{"formula": "C dangling bond (backed by three C) near the SiO₂/diamond(111) interface", "case": "0.9 Å into the diamond from interface 2", "xc": "HSE06", "remark": "one site in one model; this method failed its lab check on Si and SiC", "transition level above valence band of diamond (+1/0) [eV]": 0.00, "transition level below conduction band of diamond (+1/0) [eV]": 5.29, "thermodynamic transition level ε(+1/0) relative to the valence band maximum of amorphous SiO₂ [eV]": 3.45, "depth of the (+1/0) defect level below the conduction band edge of amorphous SiO₂ [eV]": 4.02, "transition level above valence band of diamond (0/-1) [eV]": 3.20, "transition level below conduction band of diamond (0/-1) [eV]": 2.10}